{"formula": "orthorhombic HfTiSi₄", "sg": "Amm2", "case": "-1.5% biaxial strain in the (001) plane", "xc": "PW91", "density of states within about 0.2 eV of the Fermi level [states/eV per atom]": 0.232, "energy relative to the unstrained cell [meV/atom]": 6.497, "mean in-plane stress, positive in tension [GPa]": -4.601}
{"formula": "cubic Mo (molybdenum)", "sg": "Im-3m", "xc": "PBEsol", "elastic constant C44 [GPa]": 105.8, "Poisson's ratio (Hill average)": 0.305, "longitudinal speed of sound in a polycrystal [km/s]": 6.553, "transverse speed of sound in a polycrystal [km/s]": 3.468, "elastic Debye temperature [K]": 464.4, "measured": "C44 = 111 GPa (single crystal, 298 K), Poisson's ratio = 0.31 (293 K), longitudinal speed of sound = 6.29 km/s (293 K), transverse speed of sound = 3510 m/s, Debye temperature = 375 K (calorimetric, fit at T near theta/2)"}